First-principles data

Within PET-OMAD-S (machine-learned potential), Ti3CN2 [P-3m1] is found to have a C44 of 199.0 GPa.
Sr₂ScNbO₆ [P4/mmm, No. 123] was studied in SevenNet-l3i5 (machine-learned potential), where its C44 equals 56.82 GPa, its ν (Hill average) equals 0.272, its longitudinal wave velocity of the polycrystalline aggregate equals 7.130 km/s, its transverse sound velocity vt of the polycrystalline aggregate equals 3.993 km/s and its θD from the mean sound velocity equals 551.7 K.
PbZrO₂Se [P4/mmm, No. 123] was studied in MACE-MPA-0 (machine-learned potential), where its C44 equals 19.79 GPa and its ν (Hill average) equals 0.305.
Within SevenNet-l3i5 (machine-learned potential), PtAu [R-3m, No. 166] is found to have a C44 of 27.95 GPa, a ν (Hill average) of 0.403, a longitudinal wave velocity of the polycrystalline aggregate of 3.549 km/s, a transverse sound velocity vt of the polycrystalline aggregate of 1.433 km/s and a θD from the mean sound velocity of 188.6 K.
PbGeSi₁₄ [P-42m, No. 111] was studied in PBE, where its C44 equals 65.03 GPa.
Ru2Au2CdGe [P-6m2] was studied in MACE-MPA-0 (machine-learned potential), where its C44 equals 15.97 GPa, its ν (Hill average) equals 0.403, its longitudinal wave velocity of the polycrystalline aggregate equals 3.888 km/s, its transverse sound velocity vt of the polycrystalline aggregate equals 1.569 km/s and its θD from the mean sound velocity equals 208.3 K.
Within PET-MAD-S 1.6 (machine-learned potential), HfTi₂Nb₂N₅ [R-3m, No. 166] is found to have a C44 of 170.7 GPa.
Within MACE-MPA-0 (machine-learned potential), CrWSb₂ [P-3m1, No. 164] (remark: doubtful: it relaxed to a cell whose proportions differ from the given one's by over 8%) is found to have a C44 of 113.9 GPa, a ν (Hill average) of 0.292, a longitudinal wave velocity of the polycrystalline aggregate of 3.733 km/s, a transverse sound velocity vt of the polycrystalline aggregate of 2.024 km/s and a θD from the mean sound velocity of 245.8 K.